DFT results

DFT-r2SCAN gives an O atom (bonded to 2 In, 1 Ga and 1 Zn; 3.06 Å from the defect) at an O vacancy holding one H (charge -1; as H on metal; the missing O was bonded to 2 In and 2 Ga; nearest metals Ga at 2.1 Å, In at 2.4 Å, Ga at 2.4 Å, In at 2.8 Å and In at 3.2 Å) in amorphous InGaZnO4 generated with a cooling rate of 270 K/ps (remark: such values missed their lab check; a learned potential made the glass; it may ionize in a larger cell; metals trap two of the electrons, and in HSE06 such forms are almost never as stable as charge +1; includes a lasting rearrangement of the glass) a ¹⁷O NMR quadrupolar coupling parameter C_Q of -1.73 MHz and a quadrupole asymmetry parameter η of 0.34.